First-principles data

Task: estimate the r2SCAN meta-GGA result for Cu3PSe4 (P-43m).
Answer: ΔHf -0.17 eV atom⁻¹

Q: What does r2SCAN meta-GGA give for orthorhombic Zr3Mn2Ga6 (Pmmn)?
A: The ΔHf is -0.55 eV atom⁻¹.

Q: What does r2SCAN meta-GGA give for CaPtGa5 (P4/mmm)?
A: The ΔHf is -0.49 eV atom⁻¹.

Task: estimate the r2SCAN meta-GGA result for monoclinic Co3Pd4 (C2/m).
Answer: ΔHf 0.04 eV atom⁻¹

Q: What does r2SCAN meta-GGA give for triclinic Zr15IrO32 (P1)?
A: The ΔHf is -3.53 eV atom⁻¹.

Q: What does r2SCAN+D4 give for pyrophyllite dehydroxylate (Al2Si4O11)?
A: The ΔHf is -3.10 eV atom⁻¹.

Task: estimate the r2SCAN+rVV10 result for InSb2Te4 (R-3m).
Answer: ΔHf -0.19 eV atom⁻¹

Task: estimate the r2SCAN meta-GGA result for rhombohedral Pd23SnSb12Te12 (R3).
Answer: ΔHf -0.37 eV atom⁻¹

Task: estimate the r2SCAN meta-GGA result for orthorhombic Mn2Pt5Ge (Cmmm).
Answer: ΔHf -0.58 eV atom⁻¹

Task: estimate the r2SCAN+rVV10 result for Tl2HgSiTe4 (I-42m).
Answer: ΔHf -0.26 eV atom⁻¹

Task: estimate the HSE06 hybrid DFT result for Pr3BiO6 (Ia-3).
Answer: ΔHf -2.81 eV atom⁻¹

Q: What does r2SCAN+rVV10 give for La10Cu2Sn3Bi3 (P-62m)?
A: The ΔHf is -0.83 eV atom⁻¹.

Task: estimate the r2SCAN meta-GGA result for orthorhombic YCoGe (Pnma).
Answer: ΔHf -0.64 eV atom⁻¹

Q: What does r2SCAN+U give for Ga7Ti8VF48 (P-1)?
A: The ΔHf is -3.32 eV atom⁻¹.

Q: What does r2SCAN meta-GGA give for orthorhombic Y3GeS2 (Immm)?
A: The ΔHf is -1.94 eV atom⁻¹.

Task: estimate the r2SCAN meta-GGA result for orthorhombic Zr3NiB3 (Cmcm).
Answer: ΔHf -0.62 eV atom⁻¹